Calculated properties

- La<sub>2</sub>Rh<sub>4</sub>FeSb<sub>3</sub> [P-4m2, #115], at the lattice parameters of La<sub>2</sub>Rh<sub>4</sub>FeAs<sub>3</sub>: r2SCAN meta-GGA mean distance to the nearest neighbour 2.620 Å, mean distance from the Sb site to its first shell of neighbours 2.502 Å
- HgSnSTe [I-4m2, #119], at the lattice parameters of PbSnSTe: r2SCAN meta-GGA mean distance to the nearest neighbour 2.899 Å, mean distance from the Hg site to its 6 nearest neighbours 3.106 Å
- LiIrSn<sub>2</sub>O<sub>6</sub> [R3, #146], at the lattice parameters of LiIrPb<sub>2</sub>O<sub>6</sub>: r2SCAN meta-GGA mean distance to the nearest neighbour 2.086 Å, mean distance from the Sn site to its 6 nearest neighbours 2.155 Å
- YSi<sub>2</sub> [P6/mmm, #191], uniaxial ε_[0001] = +2%, ε<sub>⊥</sub> = 0: r2SCAN meta-GGA mean distance to the nearest neighbour 2.607 Å, shortest distance from Y to its first shell of neighbours 3.110 Å, longest distance from Y to its first shell of neighbours 3.110 Å
- Ba<sub>2</sub>MgS<sub>2</sub>Br<sub>2</sub> [I4/mmm, #139], +3.6% biaxial (001) strain at constant perpendicular cell length: HSE06 hybrid DFT mean distance to the nearest neighbour 2.878 Å, shortest distance from Mg to its first shell of neighbours 2.570 Å, longest distance from Mg to its first shell of neighbours 2.570 Å
- MnCoCdSi [P4mm, #99], +3.6% biaxial (100) strain at constant perpendicular cell length: GGA-PBEsol mean distance to the nearest neighbour 2.476 Å, shortest distance from Co to its first shell of neighbours 2.319 Å, longest distance from Co to its first shell of neighbours 2.319 Å
- ordered Hf<sub>0.5</sub>Ti<sub>0.5</sub>O<sub>2</sub> [Pm, #6], at the lattice parameters of HfZrO<sub>4</sub>: GGA-PBEsol mean distance to the nearest neighbour 2.003 Å, mean distance from the Ti site to its 7 nearest neighbours 2.132 Å
- SrCdYTaO6 [F-43m], on the lattice of SrMgYTaO6: HSE06 hybrid DFT mean distance to the nearest neighbour 2.085 Å, mean distance from the Cd site to its 6 nearest neighbours 2.046 Å
- TiV4 [Fmmm], on the lattice of TiNb4: GGA-PBEsol mean distance to the nearest neighbour 2.616 Å, mean distance from the V site to its first shell of neighbours 2.919 Å
- Hg<sub>6</sub>Se<sub>5</sub>Te [P-3m1, #164], at the lattice parameters of Sn<sub>6</sub>Se<sub>5</sub>Te: r2SCAN meta-GGA mean distance to the nearest neighbour 2.959 Å, mean distance from the Hg site to its 6 nearest neighbours 3.041 Å
- TiSn<sub>3</sub>S<sub>8</sub> [R-3m, #166], +2% biaxial (11-20) strain at constant perpendicular cell length: r2SCAN meta-GGA mean distance to the nearest neighbour 2.525 Å, shortest distance from Ti to its first shell of neighbours 2.484 Å, longest distance from Ti to its first shell of neighbours 2.491 Å
- r-BN [R3m, #160], under +1.5% shear between [1-100] and [11-20]: r2SCAN+rVV10 mean distance to the nearest neighbour 1.438 Å, shortest distance from B to its first shell of neighbours 1.438 Å, longest distance from B to its first shell of neighbours 1.449 Å
- Sn3SiS4Se4 [P2/m], on the lattice of Sn3GeS4Se4: r2SCAN+D3(BJ) mean distance to the nearest neighbour 2.531 Å, mean distance from the Si site to its 6 nearest neighbours 2.465 Å
- MgSiO<sub>3</sub> [Pbca, #61], under +4.5% shear between [010] and [001]: GGA-PBEsol mean distance to the nearest neighbour 1.697 Å, shortest distance from Si to its first shell of neighbours 1.593 Å, longest distance from Si to its first shell of neighbours 1.692 Å
- Mn3Pt [P-4m2], +1.6% uniaxial strain along [100], other dimensions held: GGA-PBEsol mean distance to the nearest neighbour 2.570 Å, shortest distance from Pt to its first shell of neighbours 2.573 Å, longest distance from Pt to its first shell of neighbours 2.699 Å
- In<sub>6</sub>AsSb<sub>5</sub> [Pmm2, #25]: r2SCAN meta-GGA mean distance to the nearest neighbour 2.777 Å, lattice constant a 4.586 Å, lattice constant b 13.79 Å, lattice constant c 6.471 Å, mean distance from the In site to its 4 nearest neighbours 2.810 Å
- SrB<sub>2</sub>MnO<sub>6</sub> [R-3, #148], magnetic ordering: UUD: GGA-PBEsol mean distance to the nearest neighbour 1.546 Å
- Au<sub>8</sub>In [I4/mmm, #139], uniaxial ε_[110] = -2.25%, ε<sub>⊥</sub> = 0: r2SCAN meta-GGA mean distance to the nearest neighbour 2.889 Å, shortest distance from In to its first shell of neighbours 2.891 Å, longest distance from In to its first shell of neighbours 2.946 Å
- Fe<sub>2</sub>As<sub>2</sub>N<sub>3</sub>Br<sub>3</sub> [P1, #1], at the lattice parameters of Fe<sub>2</sub>P<sub>2</sub>N<sub>3</sub>Br<sub>3</sub>: rVV10 mean distance to the nearest neighbour 2.089 Å, mean distance from the As site to its 3 nearest neighbours 2.180 Å
- Co<sub>2</sub>NiCu<sub>4</sub> [P1, #1], at the lattice parameters of Co<sub>2</sub>PtCu<sub>4</sub>: r2SCAN meta-GGA mean distance to the nearest neighbour 2.520 Å, mean distance from the Ni site to its 12 nearest neighbours 2.570 Å
- Nb<sub>4</sub>Zn [Fmmm, #69], at the lattice parameters of Nb<sub>4</sub>Au: r2SCAN meta-GGA mean distance to the nearest neighbour 2.794 Å, mean distance from the Zn site to its 14 nearest neighbours 2.996 Å
- rhombohedral Sb, under +1.5% shear between [11-20] and [0001]: r2SCAN+D3(BJ) mean distance to the nearest neighbour 2.913 Å, shortest distance from Sb to its first shell of neighbours 2.913 Å, longest distance from Sb to its first shell of neighbours 2.924 Å
- Nb<sub>3</sub>Mn<sub>5</sub>Co<sub>3</sub>Zn [P3m1, #156], uniaxial ε_[0001] = +1.5%, ε<sub>⊥</sub> = 0: GGA-PBEsol mean distance to the nearest neighbour 2.450 Å, shortest distance from Zn to its first shell of neighbours 2.743 Å, longest distance from Zn to its first shell of neighbours 2.868 Å
- Co2TiSi2 [I4/mmm], on the lattice of Co2HfSi2: r2SCAN meta-GGA mean distance to the nearest neighbour 2.348 Å, mean distance from the Ti site to its 16 nearest neighbours 2.937 Å